## orthorhombic Ba<sub>2</sub>Ni<sub>2</sub>Cu (space group Cmce)
linear response in r²SCAN results
electron-phonon coupling λ in r2SCAN, with any correction for spin-orbit coupling: 0.42